DFT results

Ba2CdF6 (P-3m1, trigonal)
functional: r2SCAN
remark: without LO-TO splitting
highest phonon wavenumber at q = 0 (without LO–TO splitting): 443 cm-1